| Formula | Symmetry | Case | Functional | Curie temperature T$_C$ in the mean-field approximation (energy-mapping method, HSE06) [K] | Curie–Weiss temperature Θ$_{CW}$ from a spin-model fit to HSE06 energies of magnetic orders [K] | Width of the magnon spectrum from mapping HSE06 energies of magnetic orders onto a spin model [meV] |
|---|---|---|---|---|---|---|
| Mn$_2$NdLaAs$_2$Te$_2$ | Pmm2, No. 25 | transition: Curie | HSE06 fit to orders | 890 | -1513 | 103 |